Calculated properties

At the DFT-PBEsol level, Si2GeO6 in C2 shows a formation energy of -2.5 eV per atom.

At the DFT-PBEsol level, TiBaF6 in R-3 (remark: doubtful: it includes the strain energy of another functional's geometry) shows a formation energy of -3.6 eV per atom.

At the SevenNet-0+D3(BJ) (machine-learned potential) level, Al2SeS in P-6m2 shows a formation energy of -0.8 eV per atom.

At the rSCAN level, Sn4GeSi3 in Pmm2 shows a formation energy of 0.1 eV per atom.

At the PBE+U level, Ni5Co12Eu2 in R-3m shows a formation energy of 0.1 eV per atom.

According to DFT-PBE, Ge2Sn5C in Pm has a formation energy of 0.4 eV per atom.

According to SevenNet-0+D3(BJ) (machine-learned potential), Ga2BiScO6 in R3 has a formation energy of -2.2 eV per atom.

According to PBEsol+D3(BJ), Cd2Hg2BeTe5 in R3m has a formation energy of -0.1 eV per atom.